WNb (Cmmm), -1.5% strain applied along the [010] axis
functional: PBE
lowest optical phonon at the zone centre (negative if imaginary): 157.6 cm⁻¹

Ta2YCs2O8 (P4/mmm)
functional: SevenNet-0 (machine-learned potential)
lowest optical phonon at the zone centre (negative if imaginary): -134.5 cm⁻¹

BiNaSe2 (P4/mmm)
functional: PBE
lowest optical phonon at the zone centre (negative if imaginary): -116.3 cm⁻¹

AlGaInP3 (P3m1)
functional: PET-OMat-S (machine-learned potential)
lowest optical phonon at the zone centre (negative if imaginary): 58.25 cm⁻¹

SnSeTe (R3m), in the MoSeTe lattice
functional: PBE+D3(BJ)
lowest optical phonon at the zone centre (negative if imaginary): 70.17 cm⁻¹

ordered InTe0.25Se0.5S0.25 (P3m1)
functional: PET-OMat-S+D3(BJ) (machine-learned potential)
lowest optical phonon at the zone centre (negative if imaginary): 17.38 cm⁻¹

ordered Sc0.5In0.5N (R-3m), (11-20) plane strained biaxially by +3%
functional: PBEsol
lowest optical phonon at the zone centre (negative if imaginary): 98.50 cm⁻¹

Ag7InS4 (C2/m)
functional: LDA
lowest optical phonon at the zone centre (negative if imaginary): 33.05 cm⁻¹

Zn2NCl (P3m1), (0001) plane strained biaxially by +2%
functional: LDA
lowest optical phonon at the zone centre (negative if imaginary): 77.72 cm⁻¹

NaCl-type CdS, (001) plane strained biaxially by +1.5%
functional: PBEsol
lowest optical phonon at the zone centre (negative if imaginary): 108.8 cm⁻¹

LiBiTe2 (R-3m)
functional: r2SCAN
lowest optical phonon at the zone centre (negative if imaginary): 41.17 cm⁻¹

HfO2 (P42/nmc), +1.6% uniaxial strain along [100]
functional: LDA
lowest optical phonon at the zone centre (negative if imaginary): 84.36 cm⁻¹
mean electronic relative permittivity: 5.072
long-wavelength refractive index (mean over directions): 2.252
experimental value: unstrained HfO2 (phase not stated): electronic permittivity = 4 (from refractive index squared), refractive index = 2.08 (at 600 nm, 298 K)

Pb2MgSSe2 (P-3m1)
functional: r2SCAN
lowest optical phonon at the zone centre (negative if imaginary): 45.78 cm⁻¹

MoCr4N5 (P-6m2)
functional: PET-OMat-S (machine-learned potential)
lowest optical phonon at the zone centre (negative if imaginary): 90.74 cm⁻¹

HfZrO4 (C2/m)
functional: PET-OMat-S (machine-learned potential)
lowest optical phonon at the zone centre (negative if imaginary): 68.06 cm⁻¹

Ni3Pt3PdMn (P4mm)
functional: SevenNet-l3i5 (machine-learned potential)
lowest optical phonon at the zone centre (negative if imaginary): 58.91 cm⁻¹

SrSi2 (P4132), -1.5% biaxial strain in the (111) plane
functional: PET-OMat-S (machine-learned potential)
lowest optical phonon at the zone centre (negative if imaginary): 81.39 cm⁻¹

InAlSb2 (P-4m2), at 8 GPa
functional: PBE
lowest optical phonon at the zone centre (negative if imaginary): 34.44 cm⁻¹

Al2NP (P3m1), -1.2% strain applied along the [1-100] axis
functional: PW91
remark: doubtful: the k-mesh, or the interpolation on it, may be too coarse
lowest optical phonon at the zone centre (negative if imaginary): 146.7 cm⁻¹

Cu2V6CO (P4/mmm)
functional: MACE-MPA-0 (machine-learned potential)
lowest optical phonon at the zone centre (negative if imaginary): 92.24 cm⁻¹

WSiO4 (Pnc2)
functional: PET-MAD-S 1.6 (machine-learned potential)
lowest optical phonon at the zone centre (negative if imaginary): -173.9 cm⁻¹

YIn2AlN4 (Pmm2)
functional: PET-OMat-S (machine-learned potential)
lowest optical phonon at the zone centre (negative if imaginary): -255.8 cm⁻¹

RuCo2NiSi8 (P4/mmm)
functional: SevenNet-l3i5 (machine-learned potential)
lowest optical phonon at the zone centre (negative if imaginary): 94.37 cm⁻¹

ScBiAl2O6 (R3), -0.8% uniaxial strain along [0001]
functional: PBE
lowest optical phonon at the zone centre (negative if imaginary): 124.8 cm⁻¹
mean electronic relative permittivity: 5.268
long-wavelength refractive index (mean over directions): 2.295
birefringence (extraordinary less ordinary index): -0.021